Simulation summary

r2SCAN predicts that rhombohedral O6Rb2Se2Zn [#166] has an in-plane (ab) hole effective mass of 5.4 m0.

r2SCAN gives monoclinic O10Sc2Se2Te [#14] a hole effective mass along the b axis of 5.9 m0, a hole effective mass m_h* at 18° to the [10−1] axis of 9.0 m0 and a hole effective mass m_h* at 17° to the [101] axis of 12 m0.

r2SCAN gives SmO(OH) [P21/m] a hole effective mass along a of 1.4 m0, a hole effective mass along the b axis of 1.6 m0 and a m_h* (⊥ ab plane) of 6.1 m0.

r2SCAN+U predicts that BaMnO3 [P63cm] has an in-plane (ab) hole effective mass of 5.1 m0 and an effective hole mass along the crystallographic c axis of 3.3 m0.